Simulation summary

r2SCAN+rVV10 gives a C atom (in C4F6; bonded to 2 C and F) of reacted hexafluorobutadiene (inserted into a surface Si-O bond) on dehydrated amorphous SiO<sub>2</sub> with strained, exposed Si sites and 1.4 free OH/nm² (θ = 0.69 nm⁻²) (remark: one small patch, and a learned potential made the glass; the surface is metastable, as it has a lower form; other products may be lower) a d<sub>min</sub>(C–C) of 1.33 Å, a longest C–C bond of 1.49 Å, a bond distance R(C–F) of 1.35 Å and a height z (z = 0 at the top heavy atom of the adsorbate-free surface) of 1.4 Å.